DFT results

optB88-vdW//r2SCAN+rVV10 run on pristine Mo(110), tricarbonyl(cycloheptatriene)molybdenum adsorbed on a full inhibitor layer of acetic acid (bound by AcOH → C2H3O* + O* + ½ H2; 3.9 per nm²), less one molecule per cell,, simulation cell cross-section 1.54 nm² (remark: not checked against measurements) finished: molecular E_ads, negative for exothermic adsorption = -1.48 eV
transition-state theory on rev-vdW-DF2//r2SCAN+rVV10 run on pristine Cu(111), reaction [C9H16N2]* + Ru(tmm)(CO)3 → [C9H16N2]Ru(tmm)(CO)2* + CO (Ru(tmm)(CO)3 = tricarbonyl(trimethylenemethane)ruthenium) at a full inhibitor layer of 1,3-diisopropylimidazol-2-ylidene (bound by IiPr → IiPr*; 1.3 per nm²), 10 Pa gas pressure, 1.48 nm² cell (remark: not checked against measurements; from a constrained structure, not a true saddle; the final products' energy is unknown; with estimated vibrations) finished: log10 of the net rate per site in s⁻¹ at 150 °C, for this reaction in the absence of competing ones = -43.5, log10 of the net rate per site in s⁻¹ at 250 °C, for this reaction in the absence of competing ones = -35.4, log10 of the net rate per site in s⁻¹ at 350 °C, for this reaction in the absence of competing ones = -29.9
r2SCAN+rVV10 run on amorphous HfO2 with 6.7 OH per nm², tricarbonyl(trimethylenemethane)ruthenium adsorbed on a full inhibitor layer of butanethiol (bound by BuSH + OH* → C4H9S* + H2O; 3.3 per nm²), less one molecule per cell,, 1.19 nm² cell (remark: one patch of a glass that a learned potential made) finished: closest O···Hf contact, O of the molecule to Hf of the surface = 3.44 Å, z(Ru, precursor) − z(top heavy atom, undisturbed layer) = 1.2 Å
transition-state theory on rev-vdW-DF2//r2SCAN+rVV10 run on pristine W(110), reaction Hf(NMe2)4 → Hf(NMe2)3* + NMe2* (Hf(NMe2)4 = tetrakis(dimethylamido)hafnium) at a full inhibitor layer of octylphosphonic acid (bound by OctPO3H2 → PC8H18O3* + ½ H2; 5.4 per nm²), less one molecule per cell,, 10 Pa gas pressure, 1.48 nm² cell (remark: not checked against measurements; a surface atom is drawn up, over an unknown barrier; from a constrained structure, not a true saddle; the inhibitors move aside, over an unknown barrier; the reference layer relaxed to a lower form; with estimated vibrations) finished: log10 k_fwd (k_fwd in s⁻¹, adsorbed reactant) at 250 °C = -91.1